Computed values

Task: estimate the LDA result for monoclinic Bi₂IInS₄ [No. 12] (remark: doubtful).
Answer: hole mass (harmonic mean over directions) 0.688 m_e

Task: estimate the r²SCAN result for C15 LaFe2 [Fd-3m].
Answer: formation energy 0.22 eV per atom